Simulation summary

trigonal NaRbPoCl₆ (space group P312, No. 149) by r2SCAN+rVV10 -> CBM effective mass 1.80 mₑ
monoclinic Li₃VO₄·8H₂O (space group Pc, No. 7) by r2SCAN+rVV10 -> CBM effective mass 19.00 mₑ
triclinic SeF (space group P1, No. 1) by r2SCAN+rVV10 -> CBM effective mass 0.94 mₑ
orthorhombic MgSr₂BaSe₄ (space group Cmcm, No. 63) by r2SCAN+rVV10 -> CBM effective mass 0.45 mₑ
Rb4LaNp3S8 (space group R-3m) by r2SCAN+rVV10 -> CBM effective mass 0.55 mₑ
CeAgPa2O8 (space group F222) by r2SCAN meta-GGA -> CBM effective mass 7.50 mₑ
rock-salt KCl (space group Fm-3m) by r2SCAN+rVV10 -> CBM effective mass 0.45 mₑ; vs measured: electron mass = 0.922 m_e (polaron mass, low temperature, cyclotron resonance)
triclinic AuNaH₃ (space group P1̄, No. 2) by r2SCAN+rVV10 -> CBM effective mass 0.38 mₑ
monoclinic Be₂Sr₃O₅ (space group P2₁/c, No. 14) by r2SCAN meta-GGA -> CBM effective mass 0.45 mₑ
Rb3Mg2Br7 (space group Cmmm) by r2SCAN+rVV10 -> CBM effective mass 0.41 mₑ
monoclinic MoDyO₄F (space group P2₁/c, No. 14) by r2SCAN meta-GGA -> CBM effective mass 3.80 mₑ
orthorhombic PmSO₄F (space group Pnma, No. 62) by r2SCAN meta-GGA -> CBM effective mass 1.40 mₑ
tetragonal ReK₂Cl₄F₂ (space group I4/mmm, No. 139) by r2SCAN+rVV10 -> CBM effective mass 13.00 mₑ
monoclinic KInS₂O₈ (space group C2/m, No. 12) by r2SCAN meta-GGA -> CBM effective mass 0.77 mₑ
orthorhombic AlScN₂ (space group Pmc2₁, No. 26) by r2SCAN meta-GGA -> CBM effective mass 1.90 mₑ
La2Fe2S5 (space group Cmc21) by r2SCAN meta-GGA -> CBM effective mass 3.50 mₑ
monoclinic YLiRbCl₅ (space group C2/c, No. 15) by r2SCAN+rVV10 -> CBM effective mass 1.90 mₑ
Y4MgCr3O12 (space group P-1) by r2SCAN+U -> CBM effective mass 3.40 mₑ
triclinic VAl₂MgO₆ (space group P1, No. 1) by r2SCAN+U -> CBM effective mass 7.20 mₑ
orthorhombic Tl₂GeF₄ (space group Fmm2, No. 42) by r2SCAN meta-GGA -> CBM effective mass 0.54 mₑ
LaPdBi (space group F-43m) by r2SCAN+rVV10 -> CBM effective mass 0.49 mₑ
monoclinic TaAlO₄ (space group C2/m, No. 12) by r2SCAN meta-GGA -> CBM effective mass 1.40 mₑ
orthorhombic ZnYCsO₃ (space group Cmcm, No. 63) by r2SCAN meta-GGA -> CBM effective mass 0.39 mₑ
monoclinic SrNi(CN)₄·5H₂O (space group C2/m, No. 12) by r2SCAN+rVV10 -> CBM effective mass 1.00 mₑ